First-principles data

We ran r2SCAN + SOC on conduction-band electrons in La3BiO3 (space group C2/m) (remark: The undoped crystal's own electrons and holes change the coefficient by 10 μV/K or more up to 10¹⁸ per cm³ at 600 K and up to 10²⁰ at 900 K, and the second set's often at heavier doping and lower temperature too. Those values, of which some even have their sign reversed, hang on the gap, and on giving electrons and holes the same relaxation time. r2SCAN usually makes a gap too narrow. HSE06 gives these bands a gap of 0.89 eV) and found that its Seebeck coefficient at 300 K and a carrier concentration of 1e+18 cm⁻³ is -610 μV K⁻¹, its Seebeck coefficient at 300 K and a carrier concentration of 1e+19 cm⁻³ is -413 μV K⁻¹, its Seebeck coefficient at 300 K and a carrier concentration of 1e+20 cm⁻³ is -229 μV K⁻¹ and its Seebeck coefficient at 300 K and a carrier concentration of 1e+21 cm⁻³ is -90 μV K⁻¹.